ScTaC₂ in #166
functional: PET-OMat-S (machine-learned potential)
shear modulus (Hill average): 172.0 GPa
Young's modulus (Hill average): 413.3 GPa
elastic constant C11: 471.2 GPa
elastic constant C12: 113.7 GPa
elastic constant C13: 120.6 GPa
elastic constant C33: 426.8 GPa